With DFT-r2SCAN, we obtain for cobalt sulfarsenide [P213, No. 198] a lattice constant a of 5.557 Å. In the lab, it shows a = 5.6 Å (cobaltite, cubic (NiSbS type)).
Calculations on InAl5Se5S [Cm, No. 8] with r²SCAN-L (remark: doubtful: it includes the strain energy of another functional's geometry) yield a formation energy of -0.8 eV per atom.
Calculations on Hf5Te4 [I4/m, No. 87] with rev-vdW-DF2 yield an electronic density of states near the Fermi level (within about 0.2 eV) of 0.588 states/eV per atom.
With DFT (LDA), we obtain for a neutral silicon monovacancy (site 4 of 9) in ordered Sn0.4375Si0.5625 [Cm, No. 8] (48-atom cell, Si-rich) (remark: doubtful: it includes the strain energy of another functional's geometry) an E_form of -0.1 eV.
Calculations on a two-dimensional crystal of CBiO3 [R-3m, No. 166] (2 layers) with r²SCAN+D3(BJ) yield an ionization potential of 5.5 eV.
Calculations on Au3Al3Se5S [Cm, No. 8] with HISS yield a modulus of rigidity (Hill average) of 27.02 GPa, an aggregate Young's modulus Y (VRH) of 72.43 GPa, a frequency of the highest optical mode at Γ in the computed cell of 419.4 1/cm, a mixing energy relative to AuAlS2 and AuAlSe2 in the R-3m structure of 7.466 meV atom⁻¹, a polycrystalline Poisson's ratio ν (Hill average) of 0.340 and a speed of sound (longitudinal, polycrystalline) of 4.024 km s⁻¹.
With mTASK, we obtain for a substitutional phosphorus impurity at the selenium site (site 2 of 2) in a sheet of ordered PtS0.5Se1.5 (1 in 12) (remark: doubtful) an electron work function of 5.4 eV.
Calculations on the (110) surface plane of Fe2HfF8 [I-42m, No. 121] (3.5 Å film) with DFT-r2SCAN yield a surface energy per unit area of 0.8 J/m².
With DFT-HSE06, we obtain for the (100) surface plane of ScGeTe [P4/nmm, No. 129] (17.2 Å film) an electron work function of 4.6 eV.
With TASK, we obtain for LaBiO2Se [P21/m] a calculated E_g (direct) of 3.868 eV.
Calculations on K substituting for Ba in BaCaNi2Si2 [P4mm] (1 in 4) with DFT-r2SCAN yield a lattice constant a of 3.971 Å, a unit cell dimension c of 8.844 Å, a mean dopant-site bond length (CN = 8) of 3.478 Å and a change in average atomic volume of -0.100 %.
Calculations on ZrRu2Si2 [I4/mmm, No. 139] with MACE-MPA-0 (machine-learned potential) yield an incompressibility of 196 GPa.
With mBEEF, we obtain for neutral interstitial tellurium in 2H-niobium ditelluride [P63/mmc, No. 194] (24-atom cell, Te-rich) (remark: doubtful: it includes the strain energy of another functional's geometry) an E_form of 1.4 eV.
Calculations on Ag substituting for Rh (12-fold site) in YRh3P [I4mm] (1 in 15) with DFT-PBEsol yield an electronic density of states near the Fermi level (within about 0.4 eV) of 0.531 states/eV per atom.
Calculations on the (001) surface plane of Pd8AuIn2 [Immm, No. 71] (12.0 Å film) with DFT-PBEsol yield a surface energy per unit area of 1.6 J/m².
Calculations on a substitutional gold impurity at the tin site in SnSb2Te4 [R-3m, No. 166] (1 in 4) with rVV10 yield a substitutional energy of 1.0 eV.